Simulation summary

Within phonons at Γ and the response to a field (r2SCAN+rVV10), TlIn3S3 [Pnnm] (temperature: 300, bands: hse06, carriers: electrons, doping: 19) is found to have a total (electronic + ionic) dielectric constant passed to AMSET of 19.7 and an effective POP energy of 23 meV.
RbTaS2 [P63/mmc] was studied in r2SCAN+rVV10, where its modulus of rigidity equals 52 GPa and its tensile modulus equals 129 GPa.
YRu2Sb [Fm-3m] was studied in DFT-r2SCAN, where its average volume per atom equals 17.5 A^3/atom.
Zn3TeSe2 [Cc] was studied in DFT-HSE06, where its calculated band gap equals 2.27 eV.